First-principles data

[DFT (PBEsol)] Co2PtNiSi4 (cobalt platinum nickel silicide) (Pm, #6): energy of formation = -0.6 eV per atom
[GFN1-xTB (tight binding)] rhombohedral graphite (carbon) (R-3m, #166), +1.5% biaxial strain in the (0001) plane, other dimensions held (remark: without LO-TO splitting): top optical phonon = 1406 cm⁻¹ [measured: unstrained C (diamond, Fd-3m): highest zone-centre phonon = 1332 cm⁻¹ (single crystal, Raman)]